Simulation summary

PET-OMAD-S+D3(BJ) (machine-learned potential) gives zinc silicon nitride in P3m1, no. 156 (remark: without LO-TO splitting) a highest zone-center phonon frequency of 1017 cm-1.
GFN1-xTB (tight binding) predicts that VTiCN in R3m (-1.2% uniaxial strain along [0001]) has a volume of 8.7 Å³/atom.